{"formula": "(110)-oriented Ag4NiSc5 surface", "sg": "P4/mmm", "case": "6.9 Å slab", "xc": "DFT-HSE06", "WF [eV]": 3.4}
{"formula": "(100)-oriented GaAg2SrS4 surface", "sg": "I-42m", "case": "16.8 Å slab", "xc": "r2SCAN+D3(BJ)", "WF [eV]": 6.2}
{"formula": "(110)-oriented half-Heusler PdMgSb surface", "case": "6.6 Å slab", "xc": "vdW-DF2", "WF [eV]": 4.3}
{"formula": "(110)-oriented FeVTa2 surface", "sg": "Fm-3m", "case": "8.7 Å slab", "xc": "DFT-HSE06", "WF [eV]": 4.7}
{"formula": "(100)-oriented Ni8Co3 surface", "sg": "C2/m", "case": "7.5 Å slab", "xc": "DFT-HSE06", "remark": "doubtful", "WF [eV]": 4.0}
{"formula": "(110)-oriented Bi2In2CuAg surface", "sg": "F222", "case": "4.8 Å slab", "xc": "HSEsol", "remark": "doubtful", "WF [eV]": 4.1}
{"formula": "(100)-oriented AlFe5Mn2 surface", "sg": "I4/mmm", "case": "9.7 Å slab", "xc": "DFT-HSE06", "remark": "doubtful: the run may have ended in a false, metastable or unconverged electronic or spin state", "WF [eV]": 4.4}
{"formula": "(110)-oriented CuYP surface", "sg": "I41md", "case": "6.9 Å slab", "xc": "DFT-PBEsol", "WF [eV]": 3.4}
{"formula": "(001)-oriented Mn4UP2 surface", "sg": "P42/mnm", "case": "8.9 Å slab", "xc": "DFT-r2SCAN", "remark": "doubtful", "WF [eV]": 4.0}
{"formula": "(110)-oriented In2SbSe surface", "sg": "P4/mmm", "case": "5.9 Å slab", "xc": "r2SCAN+D4+SOC", "remark": "doubtful", "WF [eV]": 4.8}
{"formula": "(11-20)-oriented Mo3Ti2 surface", "sg": "R-3m", "case": "11.0 Å slab", "xc": "DFT (LDA)", "WF [eV]": 5.0}
{"formula": "(101)-oriented Ga3VNb4 surface", "sg": "I4/mcm", "case": "6.7 Å slab", "xc": "DFT-PBEsol", "WF [eV]": 3.9}
{"formula": "Ta2NbVN4", "sg": "P-6m2", "case": "(11-20) surface, 4.3 Å film", "xc": "r2SCAN+rVV10", "WF [eV]": 4.1}
{"formula": "(100)-oriented CuNi2Ti surface", "sg": "Pmmn", "case": "4.2 Å slab", "xc": "DFT-PBEsol", "WF [eV]": 4.6}
{"formula": "(0001)-oriented Ni7Fe2 surface", "sg": "P-31m", "case": "6.0 Å slab", "xc": "r2SCAN+rVV10", "WF [eV]": 4.9}
{"formula": "UFe2CSi", "sg": "Cmcm", "case": "(100) surface, 3.7 Å film", "xc": "DFT-PBEsol", "WF [eV]": 4.7}
{"formula": "(010)-oriented PtPdRb2O4 surface", "sg": "Amm2", "case": "4.9 Å slab", "xc": "DFT-r2SCAN", "WF [eV]": 3.0}
{"formula": "Hf2RuZn", "sg": "P4/mmm", "case": "(110) surface, 9.1 Å film", "xc": "r2SCAN+SOC", "WF [eV]": 4.3}
{"formula": "(10-11)-oriented Ni6Fe surface", "sg": "R-3", "case": "12.3 Å slab", "xc": "DFT-HSE06", "remark": "doubtful", "WF [eV]": 4.0}
{"formula": "(100)-oriented ZnAu4Ge surface", "sg": "Fddd", "case": "9.4 Å slab", "xc": "DFT-r2SCAN", "WF [eV]": 4.6}
{"formula": "(010)-oriented CrV surface", "sg": "Cmmm", "case": "6.2 Å slab", "xc": "DFT (LDA)", "WF [eV]": 4.8}
{"formula": "(10-10)-oriented PdZr6Te2 surface", "sg": "P-62m", "case": "6.7 Å slab", "xc": "r2SCAN+SOC", "WF [eV]": 3.7}
{"formula": "(100)-oriented Sb5Se5S2 surface", "sg": "C2/m", "case": "19.7 Å slab", "xc": "DFT-PBEsol", "WF [eV]": 4.5}
{"formula": "InAg2", "case": "film, in (001) orientation,, approximately 12 Å in thickness, {0001}-oriented in the parent hexagonal frame, tin in place of the outermost indium", "xc": "DFT-PBEsol", "remark": "doubtful", "WF [eV]": 4.4}
{"formula": "CuAg4", "case": "film, in (0001) orientation,, approximately 11 Å thick, {111} in cubic notation, with lithium replacing the outermost silver", "xc": "HISS", "remark": "doubtful", "WF [eV]": 3.6}
{"formula": "(0001)-oriented Sn2Sc6O surface", "sg": "P-3m1", "case": "5.1 Å slab", "xc": "DFT-PBEsol", "WF [eV]": 3.8}
{"formula": "(110)-oriented Al2SrBa surface", "sg": "Cmcm", "case": "8.8 Å slab", "xc": "DFT-r2SCAN", "WF [eV]": 2.7}
{"formula": "(100)-oriented NiYGe3 surface", "sg": "Cmmm", "case": "8.1 Å slab", "xc": "DFT (LDA)", "WF [eV]": 4.4}
{"formula": "(110)-oriented Zn2Rh3Mo surface", "sg": "P4/mmm", "case": "4.0 Å slab", "xc": "optB88-vdW", "WF [eV]": 4.5}
{"formula": "(001)-oriented GaZr2Y surface", "sg": "Cmcm", "case": "8.3 Å slab", "xc": "DFT-HSE06", "WF [eV]": 3.3}
{"formula": "(10-10)-oriented Al3CuY3Si2 surface", "sg": "P-62m", "case": "11.9 Å slab", "xc": "DFT-HSE06", "WF [eV]": 2.9}
{"formula": "(110)-oriented Pt3Rh2 surface", "sg": "I4/mmm", "case": "3.9 Å slab", "xc": "DFT-PBEsol", "WF [eV]": 5.7}